Calculated properties

We ran r²SCAN on Mg$_3$PCl$_3$ (Pm$\bar{3}$m, No. 221) and found that its volume is 20 Å³ per atom.